Calculated properties

1. Mo2SeS3 [P3m1], neutral Mo vacancy, Mo-rich: r2SCAN+rVV10 formation energy 6.68 eV
2. Ru4Ir3 [R-3m], (0001) surface: r²SCAN (remark: on the Ru side of (0001), next to Ru) E_a(H2O(g) dissociative adsorption, r2SCAN) 0.34 eV, r2SCAN activation energy for dissociation of adsorbed H2O 0.83 eV, r2SCAN TS energy for H2O dissociation relative to the gas-phase molecule and clean surface 0.341 eV, r2SCAN final-state (FS) energy of H2O split into neighbouring adsorbates -0.83 eV
3. zeta′-Au5Sn: r2SCAN+rVV10 computed bandgap 0.00 eV; vs experimental value: band gap = 0 eV (a metal, no gap)
4. orthorhombic Mg5SnY6 [Cmmm], (010)-oriented surface: r²SCAN work function 3.75 eV
5. tetragonal OPb2Zr6 [P4/mnc]: r²SCAN computed bandgap 0.00 eV
6. orthorhombic Ir2Si [Pnma], (111)-oriented surface: PBEsol surface energy per unit area 2.57 J m⁻²
7. orthorhombic LaSn2 [Cmmm]: r²SCAN magnetic moment 0.00 μ_B/atom
8. orthorhombic BCNb2 [Cmcm]: r2SCAN+rVV10 cell volume per atom 11.5 A^3/atom